1. TaCoSi (F-43m): HSE06 hybrid DFT highest Γ-point phonon frequency of the simulation cell 384.5 cm-1
2. ordered Mg0.75Cd0.25Te0.25S0.75 (R3m), +1% uniaxial strain parallel to [11-20]: r2SCAN meta-GGA (remark: without LO-TO splitting) highest Γ-point phonon frequency 318 cm-1
3. 2H-AuAlO2: GAM volume per atom 12 Å^3/atom
4. GaSCl (R3m), constrained to the AlSCl lattice: r2SCAN+D3(BJ) mean nearest-neighbour (NN) spacing 2.185 Å, average Ga-site bond length (4 nearest neighbors) 2.263 Å
5. MgSbSeSI (C2/m): DFT (PBEsol) ε(0) 31
6. CaBe5P4 (P-3m1): PET-OMat-S (machine-learned potential) elastic constant C11 140.7 GPa, elastic constant C12 82.49 GPa, elastic constant C13 36.36 GPa, elastic constant C33 186.4 GPa, elastic constant C44 -80.02 GPa
7. CsAgBr2 (R-3m): DFT (PBEsol) m_e* 0.28 m0
8. CmPt2 (Fd-3m): DFT (PBEsol) E_form -1.0 eV/atom
9. Ta2WO8 (Cm), +2.25% biaxial strain in the (001) plane: DFT (PBEsol) volume per atom 14 Å^3/atom
10. AgInGeTeS3 (P1): HSE06 hybrid DFT computed bandgap energy 2.3 eV
11. SrH2SnO2BrCl (Cm): r2SCAN meta-GGA ε(0) 13
12. Li2CuPS4 (I-4): HSE06 hybrid DFT computed bandgap energy 3.4 eV
13. KLiB2O4 (I-4): SevenNet-0 (machine-learned potential) highest Γ-point phonon frequency of the simulation cell 963.3 cm-1
14. Hf4PbGeAs6 (I-42m): DFT (PBEsol) B_0 115 GPa
15. ZrSnC2 (P3m1): r2SCAN meta-GGA (remark: doubtful) directionally averaged hole effective mass (harmonic mean) 0.910 m0
16. Mo2WAl (Fm-3m): EAM (force field) Hill shear modulus 79.87 GPa, E_VRH 209.9 GPa, elastic constant C11 290.0 GPa, elastic constant C12 137.8 GPa, elastic constant C44 82.50 GPa, Poisson's ratio (Voigt–Reuss–Hill average) 0.314
17. HfZr2Rh6Ga3 (Immm): r2SCAN meta-GGA E_form -1.0 eV/atom
18. ordered Mg0.2Zn0.8Se (I-4m2): SCAN (remark: doubtful: it includes the strain energy of another functional's geometry) E_form -0.9 eV/atom
19. ZnHfO3 (R3c), +0.75% uniaxial strain parallel to [1-100]: HISS computed bandgap energy 6.3 eV
20. Y3MgPt4Sb4 (P-43m): DFT (PBEsol) polycrystalline longitudinal elastic wave velocity v_l 4.223 km/s, aggregate shear-wave velocity V_S 2.225 km/s, elastic Debye temperature θ_D 261.6 K
21. Hf3Ru2Ni (P4/mmm): PET-OMat-S (machine-learned potential) Hill shear modulus 70.33 GPa, E_VRH 186.1 GPa, elastic constant C11 301.5 GPa, elastic constant C12 106.3 GPa, elastic constant C13 129.0 GPa, elastic constant C33 250.5 GPa
22. Sc2FeRuIn2 (Amm2), +1.2% uniaxial strain parallel to [100]: DFT (PBEsol) (remark: without LO-TO splitting) highest Γ-point phonon frequency 281 cm-1
23. TaPbP (P4/nmm): DFT (PBEsol) volume per atom 20 Å^3/atom
24. Ga3AlN2SbP (Cm): PBEsol+D3(BJ) (remark: doubtful: it includes the strain energy of another functional's geometry) E_form -0.1 eV/atom